Q: What does WC give for the (010) surface of CrVP2 in Imm2 (6.3 Å film) (remark: doubtful)?
A: The density of states within about 0.2 eV of the Fermi level is 0.952 states/eV per atom.

Q: What does PBE give for TaW in Cmmm, #65?
A: The density of states within about 0.2 eV of the Fermi level is 0.728 states/eV per atom and the mean Fermi velocity is 6.534 10⁵ m/s.

Q: What does PBE give for a (110)-oriented film of AlBBe (thickness ~9 Å, Tl replacing the outermost Al atoms) (remark: doubtful)?
A: The density of states within about 0.2 eV of the Fermi level is 0.330 states/eV per atom.

Q: What does r²SCAN give for the (010) surface plane of GePdPtSi in P21/m, #11 (7.2-Å-thick slab)?
A: The density of states within about 0.2 eV of the Fermi level is 0.403 states/eV per atom.

Q: What does LDA give for the (001) surface plane of AgTi2 in I4/mmm, #139 (6.0-Å-thick slab)?
A: The density of states within about 0.2 eV of the Fermi level is 2.094 states/eV per atom.

Task: estimate the PBEsol result for a (111)-oriented film of Au (thickness ~7 Å, Cu replacing the outermost Au atoms).
Answer: density of states within about 0.2 eV of the Fermi level 0.345 states/eV per atom

Q: What does PBE give for the (11-20) surface plane of Al4C2Si in R-3m, #166 (5.3-Å-thick slab)?
A: The density of states within about 0.2 eV of the Fermi level is 0.098 states/eV per atom.

Q: What does PBE+rVV10L give for a sheet of ZrSnS2Se2 in P2/m (3 layers) (remark: doubtful)?
A: The density of states within about 0.2 eV of the Fermi level is 0.158 states/eV per atom.

Task: estimate the r²SCAN+D3(BJ) result for a sheet of YCl in R-3m (3 layers).
Answer: density of states within about 0.2 eV of the Fermi level 1.799 states/eV per atom

Task: estimate the r²SCAN result for GeNiPd in P4/nmm, #129.
Answer: density of states within about 0.2 eV of the Fermi level 0.160 states/eV per atom

Q: What does LDA give for a (100) film of TiIrO4 (about 10 Å thick ({110} on the underlying tetragonal axes), with S for the outermost O)?
A: The density of states within about 0.2 eV of the Fermi level is 0.608 states/eV per atom.

Task: estimate the PBE result for the (001) surface plane of delta-NTi (4.2-Å-thick slab).
Answer: density of states within about 0.2 eV of the Fermi level 0.558 states/eV per atom

Q: What does PBE give for the (110) surface plane of HfN2Zr in P4/mmm, #123 (9.0-Å-thick slab)?
A: The density of states within about 0.2 eV of the Fermi level is 0.405 states/eV per atom.

Task: estimate the PBE result for the (110) surface of Ni2GeSi in Pmm2 (4.6 Å film).
Answer: density of states within about 0.2 eV of the Fermi level 0.403 states/eV per atom

Q: What does PBE give for rutile-type O2Ru?
A: The density of states within about 0.2 eV of the Fermi level is 0.556 states/eV per atom.

Q: What does PBE give for the (010) surface of PtNiGe2 in Pmc21 (18.2 Å film)?
A: The density of states within about 0.2 eV of the Fermi level is 0.478 states/eV per atom.

Task: estimate the PBE result for Ga3LaPd in I-4m2, #119.
Answer: density of states within about 0.2 eV of the Fermi level 0.389 states/eV per atom

Q: What does PBEsol give for the (001) surface of RuPd2NiGe2 in P-4m2 (19.2 Å film)?
A: The density of states within about 0.2 eV of the Fermi level is 0.853 states/eV per atom.

Task: estimate the SCAN result for a (001) film of Ta (about 10 Å thick, with Au for the outermost Ta).
Answer: density of states within about 0.2 eV of the Fermi level 0.889 states/eV per atom

Q: What does WC give for O4RuTi in Cmmm, #65?
A: The density of states within about 0.2 eV of the Fermi level is 0.664 states/eV per atom.

Q: What does r²SCAN+rVV10 give for the (110) surface plane of MnP-type NiSi in Pnma, #62 (7.0-Å-thick slab)?
A: The density of states within about 0.2 eV of the Fermi level is 0.342 states/eV per atom.

Task: estimate the PBE result for the (110) surface plane of HfN3NbZr in I4mm, #107 (6.7-Å-thick slab).
Answer: density of states within about 0.2 eV of the Fermi level 0.455 states/eV per atom

Q: What does r²SCAN+rVV10 give for a two-dimensional crystal of NbS4W in Pmma, #51 (number of layers: 1)?
A: The density of states within about 0.2 eV of the Fermi level is 0.406 states/eV per atom.

Task: estimate the PBE result for the (110) surface plane of beta-Sn (10.3-Å-thick slab).
Answer: density of states within about 0.2 eV of the Fermi level 0.622 states/eV per atom